Calculated properties

Crystal; Symmetry; System; Method; Remark; ¹¹B quadrupolar coupling constant C_Q [MHz]; N↑ − N↓ in the atom's Voronoi cell [electrons]
h-BN; #194; B-on-N antisite defect, at the measured lattice, charge +1, spin 1/2, about C1 symmetry, nucleus: B with 3 B at 1.69 to 1.83 Å and 1 N at 1.77 Å, part of the defect and with the most spin; r2SCAN on HSE06 geometries; the state is in doubt; -3.44; 0.378